DFT results

rocksalt gallium telluride (Fm3̄m), +0.5% [110] uniaxial strain
functional: r2SCAN meta-GGA
density: 6.501 g/cm^3
mean distance to the closest neighbouring atom: 2.925 angstrom
min. Ga–1NN distance: 2.925 angstrom
largest Ga–ligand distance in the first coordination shell: 2.935 angstrom
avg. transverse strain εT: -0.167 %
measured: unstrained GaTe (monoclinic, C2/m): density 5.44 g/cm³

AlNbO4 (P21212)
functional: DSH
calculated bandgap: 4.54 eV